Calculated properties

Si3C in P-4m2, tetragonal | PBEsol (remark: doubtful: the cell and its end members may not have kept one structure) | energy of mixing from Si and C in the Fd-3m structure 235.2 meV/atom